{"compound": "CuAlSe2", "space_group": "R3m", "system": "(11-20) surface, 11.9 Å film", "method": "HSEsol", "remark": "doubtful: this k-mesh is coarse for a metal", "VBM depth below vacuum [eV]": 5.54}
{"compound": "NiIrCr", "space_group": "#11", "system": "(0 1 0) slab, 8.3 Å film", "method": "PET-OMat-S (machine-learned potential)", "E_surf [J m⁻²]": 2.44}
{"compound": "Cs2PoI6", "space_group": "#225", "system": "(1 1 1) slab, 13.5 Å film", "method": "DFT-r2SCAN", "E_surf [J m⁻²]": 0.06}
{"compound": "Ru5V4Zr", "space_group": "#123", "system": "neutral Vac_Zr, 40-atom cell, from the pure elements", "method": "DFT-r2SCAN", "formation energy [eV]": 3.11}
{"compound": "FeOBr", "space_group": "P2/c", "system": "neutral Br interstitial, 24-atom cell", "method": "r²SCAN+rVV10", "remark": "doubtful: the moment doesn't fit the electron count, so bands are partly filled on this k-mesh", "total spin moment ms of the cell [μ_B]": 0.560, "largest on-site spin moment [μ_B]": 3.828}
{"compound": "Ta2O5", "space_group": "Cmmm", "system": "In substituting for Ta, 1 in 12", "method": "DFT-r2SCAN", "a [Å]": 3.859, "unit-cell parameter b [Å]": 13.12, "c lattice constant [Å]": 3.884, "average distance from the impurity site to the 6 nearest atoms [Å]": 2.129, "per-atom volume change ΔV/V0 [%]": 1.838}
{"compound": "ZrNbNiP", "space_group": "P21/m", "system": "neutral Zr vacancy, 32-atom cell", "method": "DFT-r2SCAN", "average nearest-neighbor outward relaxation at the defect site [Å]": -0.026, "maximum host-atom displacement Δr_max [Å]": 0.136}
{"compound": "HfS2", "space_group": "#141", "system": "P_S, 1 in 16", "method": "DFT-r2SCAN", "remark": "doubtful", "total spin moment ms of the cell [μ_B]": 0.368, "largest on-site spin moment [μ_B]": 0.117}
{"compound": "Ag2In2Sn", "space_group": "P4/mbm", "method": "PBEsol+D3(BJ)", "remark": "doubtful: it includes the strain energy of another functional's geometry", "E_f [eV per atom]": 0.05}
{"compound": "InAlW2O8", "space_group": "#164", "method": "DFT-HSE06", "crystallographic density Dx [g/cm^3]": 4.990, "average nearest-neighbor distance [Å]": 1.885, "a [Å]": 5.876, "c lattice constant [Å]": 7.095, "mean interatomic distance between indium and its 6 nearest neighbouring atoms [Å]": 2.135, "mean interatomic distance between aluminum and its 6 nearest neighbouring atoms [Å]": 2.806}
{"compound": "AlCu2Co", "space_group": "#160", "system": "(11-20) slab, 6.5 Å film", "method": "DFT-r2SCAN", "density of states N(E) averaged over approximately EF ± 0.2 eV [states/eV per atom]": 0.406, "degree of spin polarisation around EF [%]": -29.23, "largest on-site spin moment [μ_B]": 1.801}
{"compound": "Cu4Ag3Pt", "space_group": "#25", "system": "Pd_Cu (site 1 of 4), 25% Pd", "method": "DFT (LDA)", "density of states N(E) averaged over approximately EF ± 0.4 eV [states/eV per atom]": 0.402}
{"compound": "V2Nb2C3", "space_group": "#160", "system": "B_C (site 1 of 3), 1 in 12", "method": "r²SCAN-L", "density of states N(E) averaged over approximately EF ± 0.4 eV [states/eV per atom]": 0.604}
{"compound": "Sr2B2S5", "space_group": "#1", "system": "P_S (site 5 of 5), 1 in 20", "method": "DFT-PBEsol", "total spin moment ms of the cell [μ_B]": 1, "largest on-site spin moment [μ_B]": 0.233}
{"compound": "ordered Cd0.6Hg0.4Se", "space_group": "#8", "system": "neutral V_Se (site 3 of 3), 30-atom cell", "method": "TASK", "calculated largest gap near EF [eV]": 1.358, "calculated energy gap between occupied and unoccupied states [eV]": 1.358}
{"compound": "NiAuSb", "space_group": "#216", "system": "(1 1 0) slab, 6.4 Å film", "method": "MACE-MPA-0 (machine-learned potential)", "E_surf [J m⁻²]": 0.70}